r2SCAN+rVV10 run on CaCd3O4 [Cmmm, #65] finished: mass per unit volume = 7.03 g/cm^3, energy relative to competing phases = 3 meV/atom, cohesive energy per atom = 4.00 eV atom⁻¹
HSE06 run on NaSrYWO6 [F-43m, #216] finished: calculated minimum direct band gap = 3.98 eV, calculated band-gap energy (incl. SOC) = 3.87 eV